We ran HSE06 on an O vacancy with added NH near the interface of SiO2 on Si(001) (model 2) (0.2 Å into the a-SiO2 from interface 1) (remark: one site in one model; not checked against measurements) and found that its binding energy with respect to a gas-phase NH radical, positive when bound, with charge q = 0 before and after is 6.31 eV, its binding energy relative to the gas-phase NH radical (positive when bound), Fermi energy at the VBM of Si is 6.31 eV, its energy released on binding a free NH radical, Fermi level at the middle of the Si band gap is 6.31 eV and its binding energy of NH relative to the free radical (positive = bound), Fermi energy at the Si conduction band edge is 6.31 eV.